Calculated properties

| Formula | Case | Method | Remark | Vertical trap level ET − EV(a-La2O3) for charge -1 → -2 [eV] | Energy gained by relaxing the defect in charge state -2 from the geometry of charge state -1 [eV] | Vertical trap level ET − EV(a-La2O3) for charge -2 → -1 [eV] | Energy gained by relaxing the defect in charge state -1 from the geometry of charge state -2 [eV] | Offset ΔQ of the potential energy minima in the configuration coordinate diagram, -1/-2 [amu^½ Å] |
|---|---|---|---|---|---|---|---|---|
| interstitial O near the interface of amorphous La2O3 on amorphous SiO2 | 4.4 Å into the amorphous La2O3 from interface 1, bonded to 2 La + 1 Si at charge +2, bonded to 2 La + 1 Si at charge -2 | HSE06 hybrid DFT | one site in one model; a metastable level; includes a wider rearrangement of the stack; the defect moves or rebonds away from this site; its depth differs with its charge; this method missed its lab check; includes rebonding | 2.84 | 1.74 | -0.07 | 1.16 | 15.5 |